Simulation summary

MgLa2P2, (100) film, thickness ≈ 12 Å, indices referred to the ordered cell, Sc substituted for the outermost La by optPBE-vdW → vacuum work function 3.56 eV
Hf2STe3 in C2/m, monoclinic, sheet, 2-layer-thick film by r²SCAN+D3(BJ) → vacuum work function 4.83 eV
VWTaC3 in P3m1, trigonal, (11-20)-oriented surface, 4.6 Å thick by DFT-HSE06 → vacuum work function 4.43 eV
PtCu3 in I4/mmm, (100) surface, 5.6 Å film by DFT-r2SCAN → vacuum work function 4.87 eV
MgHfIr2 in P4/mmm, tetragonal, (110)-oriented surface, 4.5 Å thick by DFT-PBEsol (remark: doubtful) → vacuum work function 4.30 eV
MnRhP in Pnma, (001) surface, 3.5 Å film by DFT-HSE06 (remark: doubtful) → vacuum work function 4.02 eV
WOF3 in Cmcm, orthorhombic, sheet, 1-layer by r²SCAN+SOC → vacuum work function 5.61 eV
Cr2Co in I4/mmm, tetragonal, (101)-oriented surface, 9.4 Å thick by HSE12 (remark: doubtful) → vacuum work function 4.69 eV
ZrTi2Nb6 in C2/m, monoclinic, (010)-oriented surface, 9.2 Å thick by HSE12s → vacuum work function 4.44 eV
Sc2NS in P6_3/mmc, hexagonal, (11-20)-oriented surface, 5.0 Å thick by r²SCAN+D3(BJ) → vacuum work function 2.62 eV
In2AlF6 in C2/m, monoclinic, (010)-oriented surface, 14.5 Å thick by DFT (LDA) (remark: doubtful) → vacuum work function 6.10 eV
Sc2PTe2, sheet by DFT (LDA) → vacuum work function 5.71 eV
Ti3MoSi4 in Cmc2_1, orthorhombic, (010)-oriented surface, 9.9 Å thick by WC → vacuum work function 4.02 eV
TaRuCoGa in F-43m, cubic, (110)-oriented surface, 4.3 Å thick by DFT-HSE06 (remark: doubtful) → vacuum work function 4.32 eV
Zr6MoAg in C2/m, monoclinic, (100)-oriented surface, 9.3 Å thick by DFT-PBEsol → vacuum work function 3.97 eV
La6Ag5Al in Cmmm, orthorhombic, (010)-oriented surface, 8.0 Å thick by DFT-HSE06 → vacuum work function 2.98 eV
Pd6BBi2 in Fm-3m, cubic, (111)-oriented surface, 4.8 Å thick by vdW-DF → vacuum work function 4.40 eV
V2HfMoO8 in Cmm2, (010) surface, 10.0 Å film by DFT-HSE06 → vacuum work function 5.42 eV
InAlSe2 in I4/mcm, tetragonal, (100)-oriented surface, 4.1 Å thick by DFT-PBEsol (remark: doubtful) → vacuum work function 5.13 eV
In3AlN3P in Cm, monoclinic, (010)-oriented surface, 3.6 Å thick by DFT-r2SCAN → vacuum work function 4.44 eV
Np in P4/nmm, tetragonal, (100)-oriented surface, 6.8 Å thick by DFT-PBEsol → vacuum work function 3.61 eV
V10Mo in C2/m, monoclinic, (100)-oriented surface, 15.9 Å thick by DFT-HSE06 → vacuum work function 3.58 eV
MoPt5, (010) film, about 12 Å thick, with Ir for the outermost Pt by DFT-HSE06 → vacuum work function 5.16 eV
Rh2NiAl4 in R-3m, (10-11) surface, 14.1 Å film by DFT-HSE06 → vacuum work function 4.14 eV
VMo4 in C2/m, (100) surface, 6.3 Å film by DFT-r2SCAN → vacuum work function 4.06 eV
Hf2Ti2Se5Te3 in Pm, monoclinic, sheet, 3-layer-thick film by rVV10 → vacuum work function 5.15 eV
YCu2Si2, (100) film, about 8 Å thick, with Ag for the outermost Cu by DFT-HSE06 → vacuum work function 4.35 eV
L10 VPt, (101)-oriented surface, 6.6 Å thick by DFT-PBEsol → vacuum work function 5.09 eV
TiNi2Al5 in I4/mmm, (100) surface, 3.9 Å film by HSE12s → vacuum work function 4.39 eV
TaNb2CrN2 in P4/nmm, tetragonal, (100)-oriented surface, 9.2 Å thick by DFT-PBEsol → vacuum work function 3.87 eV
TiRhP in P-62m, hexagonal, (10-10)-oriented surface, 10.8 Å thick by MS-PBEl → vacuum work function 3.55 eV
SrCaNiZn in R3m, rhombohedral, (11-20)-oriented surface, 4.2 Å thick by DFT-r2SCAN → vacuum work function 2.68 eV